Si nitride Si-N scission by HF (Si(NHSiH3)F2-NHSiH3 cluster, aqueous phase), associative attack at 1 molar etchant, with 3 more water molecules included explicitly; LC-ωPBE-D3(BJ)/SMD//B3LYP-D4 (remark: this method missed its lab check); free energy of the Si–N bond-breaking transition state TS4 relative to the isolated reactants at 25 °C: 10.1 kJ/mol
the reaction Hf(HN(CH3)2)(N(CH3)2)2Cp(NH)* → Hf(N(CH3)2)2Cp(NH)* + HN(CH3)2* on Hf/N-terminated HfN(100); optB88-vdW//rev-vdW-DF2 (remark: this method puts whole depositions too far uphill); reaction energy for separately adsorbed reactants and products: -0.70 eV
zinc-blende GaAs [F-43m, cubic], complex of a Ga monovacancy and a substitutional Se impurity at the As site, charge -1, spin 1/2, about Cs symmetry, nucleus: As with 4 Ga at 2.45 to 2.47 Å, 4.16 Å from the atom with the most spin, mean of 2 alike; HSE06 (remark: probably depends on the cell's size; the isotropic part lacks core polarization; in a test radical the isotropic part was over 25% off the all-electron value); principal HFCC A(⁷⁵As), smallest in magnitude: -2.46 MHz; ⁷⁵As principal hyperfine coupling constant of intermediate magnitude: -2.68 MHz; ⁷⁵As A-tensor principal value A3 (ordered by increasing magnitude): 23.9 MHz
Si-Si bond-breaking attack of OH⁻(aq) on the Si(SiH3)(OH)2-SiH3 cluster model of silicon, associative attack at 1 molar etchant, with 2 more water molecules included explicitly; ωB97M-V/SMD//B3LYP-D4 (remark: this method missed its lab check); overall free-energy barrier ΔG‡ (25 °C, largest climb from the reactants or any earlier minimum): 44.1 kJ/mol; lg(k/s⁻¹) per bond from Eyring theory at 25 °C and c(etchant) = 1 mol/L: 5.1; log_10 of the per-bond second-order Eyring rate constant (M⁻¹ s⁻¹) at 25 °C in the dilute limit: 9.3
wurtzite AlN [P63mc], W on Al's site, charge +2, spin 1/2, about Cs symmetry, nucleus: Al with 4 N at 1.86 to 1.95 Å, 3.21 Å from the atom with the most spin, mean of 2 alike; DD-PBE0 on HSE06 geometries; e²qQ/h of ²⁷Al: 7.27 MHz; integrated spin magnetization in the atom's Voronoi volume: 0.006 electrons
IrO2 [P42/mnm], Os migration by the vacancy mechanism, on Ir's site, paired with a vacancy of Ir; RPBE on r2SCAN geometries (remark: not checked against measurements; activation energies built on it missed their lab check); barrier to long-range 3D migration: 4.52 eV; maximum saddle-point energy of the dopant-moving jumps, with the lowest dopant–vacancy pair as zero: 4.52 eV
monoclinic HfO2, complex of an O monovacancy and a substitutional Si impurity at the Hf site, at the O site with 3 Hf neighbors (average distance 2.08 Å), spin moment 0 μB in the 0 charge state and 1 μB in the -1 charge state; DD-r2SCAN (remark: the host also self-traps holes; such values missed their lab check); vertical transition energy for radiative hole capture, initial charge state -1: 3.75 eV
a-In–Ga–Zn–O with cation ratio In:Ga:Zn = 4:1:1, O atom (bonded to 3 In; 2.86 Å from the defect) at an O vacancy holding one H (charge +1; as H on metal; the missing O was bonded to 3 In; nearest metals In at 2.1 Å, In at 2.2 Å, In at 2.2 Å, In at 3.0 Å and In at 3.5 Å); r2SCAN (remark: not checked against measurements; a learned potential made the glass; without the cell's charged background, about 0.2 eV higher per unit of positive charge; with the core hole its sign may differ); O 1s binding energy shift without final-state effects, relative to the O average in the defect-free film: 0.04 eV; initial-state contribution to the O 1s binding energy shift, referenced to the same atom with no defect present: 0.23 eV
cubic SrTiO3 [Pm-3m], Mn on Ti's site; DD-RSH-CAM (remark: this charge state isn't settled); shortest Mn–O separation, defect charge +3: 1.80 angstrom; magnitude of the Mn displacement from its lattice site for defect charge +3: 0.06 angstrom; shortest Mn–O separation, defect charge 0: 1.91 angstrom; magnitude of the Mn displacement from its lattice site for defect charge 0: 0.00 angstrom; shortest Mn–O separation, defect charge -1: 1.93 angstrom; magnitude of the Mn displacement from its lattice site for defect charge -1: 0.00 angstrom
near-interface C_O plus H in an a-Al2O3/a-In3GaZn2O8 stack, a-Al2O3 side of interface 1, d = 0.3 Å; HSE06 (remark: one site in one model; includes a wider rearrangement of the stack; not checked against measurements); hydrogen binding energy (positive when bound, relative to the free atom) for a charge-conserving reaction at q = +4: 2.22 eV; hydrogen binding energy (positive when bound, relative to the free atom) for a charge-conserving reaction at q = +2: 2.29 eV; hydrogen binding energy (positive when bound, relative to the free atom) for a charge-conserving reaction at q = 0: 2.51 eV
4H-SiC [P6_3mc, hexagonal], complex of a C monovacancy and a substitutional Ga impurity at the Si site, global-minimum configuration found for each charge state; HSE06 (remark: not checked against measurements); thermodynamic transition level ε(0/-1) relative to the valence band maximum at a hydrostatic volumetric strain of -1.5%: 2.489 eV; thermodynamic transition level ε(0/-1) relative to the valence band maximum at a hydrostatic volumetric strain of +1.5%: 2.509 eV; (0/-1) charge transition level above the VBM at -2% biaxial strain in the (001) plane: 2.476 eV; (0/-1) charge transition level above the VBM at +2% biaxial strain in the (001) plane: 2.231 eV; defect level E(0/-1) − Ev in the most stable orientation, uniaxially stressed along [100] to -1% strain: 2.402 eV; defect level E(0/-1) − Ev in the most stable orientation, uniaxially stressed along [100] to +1% strain: 2.375 eV
pristine Cu2O (111) facet, surface Cu atom (bonded to O, and to Zn of the adsorbate; 1.2 Å below the adsorbate-free surface's top heavy atom) beside reacted ZnEt2 (split into C2H5Zn (on Cu and O) and C2H5O (with O from the slab, with no bond to the surface)), coverage 0.81 × 10¹⁴ cm⁻²; PBEsol ΔSCF on r2SCAN+rVV10 geometries (remark: its lab check passed, but had no case like this; another termination may be more stable; the surface is metastable, as it has a lower form; includes a rearrangement of the slab; its calibration, in a metal, may not carry over; other products may be lower; less sure for a transition metal in a compound); Cu 2p3/2 binding energy (referenced to the vacuum level of the adsorbate-free surface, calibrated to one measured line): 937.85 eV
the reaction CCN* → CN* + C* on Al/Co-terminated CoAl(110); rev-vdW-DF2 (remark: not checked against measurements); reaction energy for separately adsorbed reactants and products: -0.75 eV
TaN [P-6m2, hexagonal], vacancy-assisted Li migration, Ta-substitutional, in a pair with V_Ta, rich limits at Δμi = 0 or zero vacancy formation energy, whichever is reached first, without other compounds; r2SCAN (remark: this method missed its lab check; a structure wasn't relaxed in its final electronic state; diffusion in real samples may be far faster); Q with thermal equilibrium vacancies (Ta-rich limit): 5.66 eV; Q with thermal equilibrium vacancies (N-rich limit): 3.01 eV
Si0.5Ge0.5(100)-(2×1), with one Cl on each dimer atom, etch step (*Si)GeCl3 + *Ge-Cl → *Si + *Ge + GeCl4(g) (GeCl4 leaving, with a neighbour's Cl; once the site has reacted with 2 Cl2), at the Ge that starts bonded to Cl at 2.18, Cl at 2.18, Cl at 2.19, Cl at 2.78 and Si at 2.53 Å, whose 2.53 Å bond breaks, 1.22 nm² cell; HSE06-D3(BJ)//r2SCAN+rVV10 with a ωB97M-V cluster correction (remark: r2SCAN+rVV10 missed its lab check on barriers; a higher saddle may lie on the way; includes the strain of a crowded layer; one random arrangement of the alloy; the saddle covers only a later part of the step); effective barrier (largest energy rise from an earlier to a later state along the pathway, including desorption): 0.31 eV
hydroxylated α-cristobalite SiO2(101) (single silanols, 4.9 OH/nm²), band of the O-H stretch of OH bonded to Hf (mixed with the O-H stretch of OH bonded to Hf and In; one mode per cell) at the reacting site after the step Hf-O-H* + InMe3 → Hf-O-InMe2* + CH4 (earlier: HfCl4 binds at O-H and loses Cl as HCl, then H2O replaces the grafted group's Cl with OH, releasing HCl (three times)), 1.6 nm² per periodic cell; rev-vdW-DF2 (remark: not checked against measurements; the product may have lower forms); out-of-plane IR intensity per cell: 33 km/mol
second transition state (TS2) in the mechanism by which HF cleaves the Ge–Si bond of Ge(SiH3)(OH)2-SiH3 (a cluster representing SiGe) in water, 2 further explicit waters, etchant at 1 mol/L, direct path with no adduct; at this point: 2 H transfers; B3LYP-D4/C-PCM; internuclear distance of the scissile Ge–Si bond to the leaving group: 4.120 angstrom; magnitude of the unstable-mode frequency: 240 cm-1
TaP [I41md], free-standing 1.14 nm thick (001) film, 8 atomic layers, unlike faces with the top one Ta-terminated, with 9 N atoms/nm² adsorbed in an ordered layer on the top face, 300 K, current along the less conductive in-plane <100> axis; RPBE on rescaled r2SCAN geometries (remark: not checked against measurements); conductance per unit width in the ballistic limit (Fermi energy shifted by -0.2 eV): 7.13 G₀/nm; conductance per unit width in the ballistic limit (Fermi energy shifted by -0.1 eV): 6.54 G₀/nm; conductance per unit width in the ballistic limit (Fermi energy shifted by +0.1 eV): 3.59 G₀/nm; conductance per unit width in the ballistic limit (Fermi energy shifted by +0.2 eV): 2.86 G₀/nm
β-Ga2O3, substitutional Se impurity at the O site, charge +1, spin 1/2, on the O site with 3 Ga at a mean 1.91 Å, about C1 symmetry, nucleus: Ga with 3 O at 1.81 to 1.83 Å and 1 Se at 2.32 Å, 2.32 Å from the atom with the most spin; DD-PBE0 on HSE06 geometries (remark: this charge is never the stable one); CQ(⁶⁹Ga): 37.7 MHz; integrated spin magnetization in the atom's Voronoi volume: 0.001 electrons
[Ag(C2O4)(OH)]²⁻ in aqueous solution, linear, singlet, ligand bound by 1 carboxyl O; ligand, in any protonation state: oxalate; B3LYP-D4/C-PCM with no outer waters; d(Ag–O_carboxyl): 2.131 angstrom; bond distance between silver and the hydroxyl oxygen: 2.082 angstrom
aqueous reaction H3PO4 + Sc(OH)2(OScF2(H2O))(H2O) → ScF2(OP(O)(OH)2)(H2O) + Sc(OH)3(H2O), non-ionized species at 1 mol·L⁻¹ in pure water, solvent not modeled explicitly; ωB97M-V/SMD//B3LYP-D4 (remark: checked against only a few measurements); free energy of reaction ΔGr (T = 25 °C): -10.9 kJ/mol; electronic reaction energy: -7.1 kJ/mol
ordered Mg0.75Cd0.25Te [P-43m, cubic], substitutional Pt impurity at the Cd site, chemically ordered alloy, elemental reservoirs (Δμi = 0 for all species); r2SCAN+rVV10 with HSE06 band edges (remark: not checked against measurements); formation energy (EF = Eg/2): 2.57 eV; thermodynamically stable charge state at EF = E_VBM + Eg/2: 0.00 e
β-Si3N4(10-10) with NH2 and NH coverages of 4.5 and 4.5 nm⁻², band of the Si-N stretch of NH2 bonded to Si (3 modes per cell), 1.3 nm² per periodic cell; PBEsol; average interatomic distance in the bonds that stretch: 1.738 angstrom
amorphous Ga-Zn mixed oxide with a molar Ga-to-Zn ratio of 1:1, Ga atom (with a share of the trapped electrons; neighbours O at 1.86, 1.93 and 2.02 Å; nearest metal Zn at 2.50 Å; 3.48 Å from the defect) at interstitial H (charge -1; as a hydroxyl; nearest metals Zn at 2.4 Å, Zn at 2.4 Å, Zn at 2.6 Å, Zn at 2.7 Å and Zn at 3.2 Å); r2SCAN (remark: not checked against measurements; a learned potential made the glass; metals trap two of the electrons; includes a lasting rearrangement of the glass; without the cell's charged background, about 0.2 eV higher per unit of positive charge; with the core hole its sign may differ); Ga 1s binding energy shift without final-state effects, relative to the Ga average in the defect-free film: -0.40 eV; initial-state contribution to the Ga 1s binding energy shift, referenced to the same atom with no defect present: -0.11 eV
C substituting for Si near the interface of nitrided SiO2 with 4H-SiC(11-20), distance to interface 1: 3.7 Å, within 4H-SiC, site coordination: 4 C; TASK (remark: one site in one model; one charge is only metastable; the same calculation in HSE06 missed its lab check); +1/0 CTL referenced to the 4H-SiC VBM: -0.19 eV; -1/-2 CTL referenced to the 4H-SiC VBM: 3.15 eV
a Ge dangling bond (backed by three Ge) near the interface of Al2O3 on Ge(001), 0.7 Å into the Ge from interface 1, the upper (001) face of Ge against Al2O3, total charge 0, reaction: Ge-H → bare Ge + H on a nearby anion; RPBE (remark: one path at one site in one model; not checked against measurements); Ea (forward): 0.00 eV; barrier height for the reverse reaction: 1.29 eV; energy difference between final and initial states, E_f − Ei: -1.29 eV
lone Zn ad-atom on Ir(100); transition-state theory on PBEsol with r2SCAN+rVV10's prefactor (remark: the same calculation in r2SCAN+rVV10 missed its lab check on barriers); adatom hop rate per path along the easy diffusion direction at 25 °C: 1.4 s⁻¹; adatom hop rate per path along the easy diffusion direction at 100 °C: 440 s⁻¹; adatom hop rate per path along the easy diffusion direction at 250 °C: 320000 s⁻¹; adatom hop rate per path along the easy diffusion direction at 400 °C: 1.2e+07 s⁻¹
amorphous In-Ga-Zn oxide (In:Ga:Zn = 10:1:1), O atom (bonded to 2 In, 1 Ga and 1 Zn; 2.55 Å from the defect) at interstitial H (charge -1; as H on metal; nearest metals Zn at 1.9 Å, Ga at 2.0 Å, In at 2.1 Å, In at 3.1 Å and In at 3.1 Å); r2SCAN (remark: not checked against measurements; a learned potential made the glass; usually not the lowest form at this charge; without the cell's charged background, about 0.2 eV higher per unit of positive charge; with the core hole its sign may differ); O 1s binding energy shift without final-state effects, relative to the O average in the defect-free film: 0.49 eV; initial-state contribution to the O 1s binding energy shift, referenced to the same atom with no defect present: -0.18 eV
amorphous Ga-Zn oxide (Ga:Zn = 1:5), Zn atom (bonded to 4 O at 1.95 to 2.07 Å), defect-free, quenched sample 6; LAK on r2SCAN geometries (remark: such values missed their lab check; a learned potential made the glass); zinc-67 quadrupolar coupling C_Q: 17.0 MHz
bare SnO2 rutile (110), etch step *Sn + *OH + HBr(g) → *Sn-Br + H2O(g) (HBr turning OH into H2O; once the site has reacted with 1 HBr), A_cell = 1.29 nm²; RPBE//r2SCAN+rVV10 (remark: not checked against measurements; a better way to the gas may need less; no saddle was found; sensitive to the slab's thickness); effective barrier (largest energy rise from an earlier to a later state along the pathway, including desorption): 1.35 eV
interstitial H in a non-crystalline In-Sn-Zn mixed oxide (In:Sn:Zn = 4:1:1 by moles of metal), mean across samples; r2SCAN (remark: a learned potential made the glass; the activation energy is too high, to judge by measurements on In-Ga-Zn oxides); migration energy for long-range transport measured from the global-minimum site, charge state +1: 1.25 eV
Pd_4 on W(110)-(2×1)-O (0.5 ML, threefold hollow sites); r2SCAN+rVV10 (remark: this method missed its lab check; reactions weren't searched for, so a lower one may exist); energy difference E(surface bonds broken) − E(lowest intact form): -1.65 eV